* CsTl2CeCl6 (space group P21/c): r2SCAN+U mean Bader charge (Cs) 0.89 e, mean Bader charge (Tl) 0.76 e, mean Bader charge (Ce) 2.10 e, mean Bader charge (Cl) -0.75 e
* CaH3SBr3 (space group Cm): hybrid DFT (HSE06) computed band gap 5.60 eV
* La4BiAs3 (space group Pmmm): r2SCAN+rVV10 plasma frequency 0.60 eV, rms Fermi velocity 3.19 ×10⁵ m/s, resistivity times mean free path 476 ×10⁻¹⁶ Ω m², lowest plasma frequency 0.56 eV, highest plasma frequency 0.65 eV, resistivity times mean free path along best axis 433 ×10⁻¹⁶ Ω m²
* KAs4O6I (space group P6/mmm): r2SCAN+rVV10 hole mass (in the ab plane) 0.67 m_e, hole mass (along c) 3.3 m_e